Calculated properties

* thermal ALD of Ru on Ru(0001) from [RuCl2(CO)3]2, then chd, doses: 10 Pa for 2 s then 100 Pa for 10 s, with 5 s purges, chd: 1,3-cyclohexadiene: a mean-field microkinetic model on rev-vdW-DF2 (worse than guessing on published processes) (remark: this model missed its lab check; the model has no sink for the precursor's carbon, so any that stays limits growth; no growth of Ru, with solid C favoured; that may be false, as this functional puts deposition too far uphill; a gap in growth may be false, as a full layer can jam in the model) net Ru loading per cycle at T = 400 °C 0.0075 atoms/nm²